Computed values

Crystal	Symmetry	Theory	Nearest neighbours (Y–Ge) [Å]	Nearest neighbours (Y–Sn) [Å]
Y$_5$SnGe$_2$	#140	r2SCAN meta-GGA	2.90	3.33